Simulation summary

Within r2SCAN, WSi$_2$ (tungsten silicide) in I4/mmm, #139 (C11b-type structure, uniaxially strained normal to (100), without Poisson contraction) is found to have a strain energy (at 1.2% tensile strain) of 2.7 meV/atom, a strain energy (at 3% tensile strain) of 16.2 meV/atom, a strain energy (at 6% tensile strain) of 60.8 meV/atom, a strain energy (at 9% tensile strain) of 128.6 meV/atom, a strain energy (at 12% tensile strain) of 215.1 meV/atom and a strain energy (at 15% tensile strain) of 316.7 meV/atom.
Within r²SCAN+rVV10, PhSH adsorbed on Ru(0001), with a quarter layer of O in hcp hollows (2×2) (coverage 0.99 per nm², intact) (remark: not checked against measurements; at best metastable, as a reacted form is lower in r2SCAN+rVV10) is found to have an adsorption energy (negative if bound) of -1.81 eV.
One Ar atom in amorphous Ta2O5 (at one cell's bottleneck, in a ring of 5 Ta and 5 O atoms, centred 1.99 Å from the nearest atom of the undisturbed glass, closest contact Ar to O 2.47 Å) was studied in PBE0-D3(BJ) on r²SCAN+rVV10 geometries (remark: not checked against measurements; a learned potential made the glass; bonds of the glass change), where its barrier to permeation (highest point of the easiest path through the glass, relative to the free gas) equals 3.33 eV and its barrier to diffusion (highest point of the easiest path through the glass, relative to the lowest site) equals 3.02 eV.
Within ωB97M-V//PBE0-D3(BJ), the gas-phase reaction Ti(C5Me5)(OiPr)3 → Ti(C5Me5)(OH)(OiPr)2 + propene (remark: not checked against measurements) is found to have an activation enthalpy at 298 K (one step) of 250.6 kJ/mol, a Gibbs energy of activation at 298 K and 1 bar (one step) of 252 kJ/mol, a Gibbs energy of activation at 500 K and 1 bar (one step) of 252 kJ/mol and a Gibbs energy of activation at 700 K and 1 bar (one step) of 252 kJ/mol.
W$_{Si}$ in W$_5$Si$_3$ (pentatungsten trisilicide) in I4/mcm, #140 (4-fold site with point symmetry 422) was studied in PBEsol + dilute-defect thermodynamics (remark: not checked against measurements), where its effective (Arrhenius) formation energy at 300 °C (stoichiometric crystal) equals 1.55 eV, its effective (Arrhenius) formation energy at 300 °C (0.2 at.% excess Si) equals 3.06 eV and its effective (Arrhenius) formation energy at 300 °C (0.2 at.% excess W) equals 0.97 eV.
C2H4 adsorbed on Rh(111) was studied in detailed balance with unit sticking on optB88-vdW//rev-vdW-DF2 (remark: the same calculation in rev-vdW-DF2 missed its lab check on binding energies), where its log10 of the desorption rate constant in s⁻¹ (200 °C) equals 3.6, its log10 of the desorption rate constant in s⁻¹ (300 °C) equals 5.7 and its log10 of the desorption rate constant in s⁻¹ (400 °C) equals 7.2.
Within r2SCAN, a Ga atom (bonded to 4 O; 3.23 Å from the defect) at interstitial H (charge -1; as a hydroxyl; nearest metals Zn at 2.4 Å, In at 2.6 Å, In at 3.0 Å, Ga at 3.2 Å and Ga at 3.2 Å) in amorphous InGaZnO4 of low density (5.24 g/cm³) (remark: such values missed their lab check; a learned potential made the glass; metals trap two of the electrons, and in HSE06 such forms are almost never as stable as charge +1; includes a lasting rearrangement of the glass) is found to have a quadrupole coupling C_Q of ⁷¹Ga of -21.5 MHz and a field-gradient asymmetry η of 0.76.
Within r²SCAN+rVV10, a free-standing (010) film of 10 cation layers cut from β (C2/m) Ga2O3 (indexed on a 12.2 × 3.0 × 5.8 Å cell, with 3 HF taken up on each face per 69 Å² cell) (remark: not checked against measurements) is found to have a surface energy (mean of both faces, relative to the crystal and free HF at 0 K) of 0.34 J/m2, an energy relative to the bulk β (C2/m) phase and free HF at 0 K of 73.3 meV per cation and an energy change from the bare film (per HF taken up, negative if favorable) of -2.073 eV.